First-principles data

YPSe2S2 in P-1 / r2SCAN+rVV10 / ⟨V_Bader⟩(Y): 15.0 Å³ / ⟨V_Bader⟩(P): 12.5 Å³ / ⟨V_Bader⟩(Se): 34.1 Å³ / ⟨V_Bader⟩(S): 29.3 Å³
Co2FeW in Fm-3m / r2SCAN / Bader partial charge averaged over W sites: 0.41 e / Bader partial charge averaged over Fe sites: 0.30 e / Bader partial charge averaged over Co sites: -0.36 e
IrRh6Cr in P4/mmm / r2SCAN / N(EF) including spin-orbit coupling: 0.97 per eV per atom / atomization energy per atom with SOC: 5.25 eV per atom
Zn2ZrSc in P4/mmm / r2SCAN / elastic modulus c11: 131 GPa / elastic modulus c12: 70.0 GPa / elastic modulus c13: 84.1 GPa / elastic modulus c33: 128 GPa / elastic modulus c44: 79.5 GPa / elastic modulus c66: 72.6 GPa
Ga2Ni2YLa in P-3m1 / r2SCAN / CIELAB lightness L*: 77 / redness (a*): 6 / CIELAB b* (+ yellow, − blue): 4 / CIELAB chroma: 7
Zn9ZrMg2 in R-3m / r2SCAN / mean interband ε″ (800–2500 nm): 44
Bi4MnTe7 in C2/m / r2SCAN+rVV10 / E(VB) − E(VB−1) in the spin channel of the valence-band maximum: 0.04 eV
CuTlKCl3 in Cmcm / r2SCAN+rVV10 shifted to the HSE06 gap / index of refraction along a at a wavelength of 589 nm: 1.98 / b-axis refractive index at 589 nm: 1.99 / refractive index along the c axis at 589 nm: 2.01
AgRbTe in P6_3/mmc / r2SCAN+rVV10 shifted to the HSE06 gap / computed energy difference ΔE (absorption onset minus band gap): 0.02 eV / absorption threshold for vertical transitions at α = 10 μm⁻¹: 2.15 eV / coefficient of direct absorption for 589 nm light: 8.5 per μm / ideal solar cell efficiency for a 0.5 μm thick absorber with direct absorption only: 32.3 %
PuLi3Sb2 in P-3m1 / r2SCAN / computed fundamental gap including spin–orbit effects: 0.00 eV
BiBaSe3 in P2_12_12_1 / r2SCAN+rVV10 shifted to the HSE06 gap / long-wavelength refractive index: 3.22 / ε∞: 10.4 / RI at 589 nm: 3.76 / birefringence in the long-wavelength limit: 0.530 / birefringence at 589 nm: 0.974 / absorption threshold for vertical transitions at α = 1 μm⁻¹: 1.63 eV
InPd3Mg2 in P-3m1 / r2SCAN / N(EF): 0.36 per eV per atom
YMg3Cu in Cmmm / r2SCAN / EFG tensor eigenvalue Vzz for Y: 1.32 ×10²¹ V/m² / Y quadrupolar asymmetry parameter ηQ: 0.27 / EFG tensor eigenvalue Vzz for Cu: 1.35 ×10²¹ V/m² / Cu quadrupolar asymmetry parameter ηQ: 0.84 / unsigned quadrupole coupling constant (QCC) of Cu: 7.18 MHz / highest NQR transition frequency for Cu: 3.99 MHz
CrBaN3 in P2_1/m / r2SCAN / ρλ along the worst axis: 184 ×10⁻¹⁶ Ω m² / spin polarization of the current: 100 %
ScCsGeS4 in P2_1/m / r2SCAN / band gap Eg neglecting spin-orbit coupling (r2SCAN): 1.99 eV
TlGdC2O6 in C2/c / r2SCAN shifted to the HSE06 gap / long-wavelength refractive index: 1.77 / ε∞: 3.14 / RI at 589 nm: 1.79 / birefringence in the long-wavelength limit: 0.123 / birefringence at 589 nm: 0.130 / Abbe's number: 50
C10H8F6N8O in Cc / HSE06 / computed band-gap energy: 4.0 eV
Rh4TiLa2Sb3 in P-4m2 / r2SCAN / PDOS(EF) of lanthanum 5d orbitals per eV per atom of La: 0.70 / PDOS(EF) of lanthanum 4f orbitals per eV per atom of La: 0.095 / PDOS(EF) of titanium 3d orbitals per eV per atom of Ti: 1.11 / PDOS(EF) of rhodium 4d orbitals per eV per atom of Rh: 0.50 / PDOS(EF) of antimony 5s orbitals per eV per atom of Sb: 0.021 / PDOS(EF) of antimony 5p orbitals per eV per atom of Sb: 0.32
Bi2Pd7SrP2 in C2/m / r2SCAN / unscreened plasma energy of the conduction electrons: 3.71 eV / unscreened plasma energy (minimum over polarisation directions): 2.82 eV / lowest plasmon energy ħω_pl: 12.40 eV / −ε1/ε2 at 633 nm: 0.02 / percentage of solar radiation absorbed by an opaque slab: 44 % / luminous transmittance T_lum for a 10 nm thin film: 31 %
diamond cubic Si in Fd-3m / r2SCAN / pressure coefficient of the band gap dE_g/dP: -18.2 meV/GPa / computed hydrostatic deformation potential of the gap (dE_g/dlnV): 1.76 eV / computed logarithmic volume derivative of the minimum direct bandgap: -0.42 eV / bulk modulus (K): 97.0 GPa; vs experiment: pressure slope of the gap = -14.1 meV/GPa (indirect), bulk modulus = 99 GPa (experimental reference value)
Na2NiO2 in Cmc21 / r2SCAN+U / energy offset between the first and second valence bands: 0.00 eV
NpRb3Se4 in P2/c / r2SCAN+rVV10 / atomic volume: 35 Å3/atom
GaSr3Na3P4 in P6_3mc / r2SCAN with spin–orbit coupling / valence-band spin splitting Δv: 0.00 meV / spin splitting of the conduction band: 0.00 meV
Cd(PF6)Cl in P1 / HSE06 / computed band-gap energy: 5.0 eV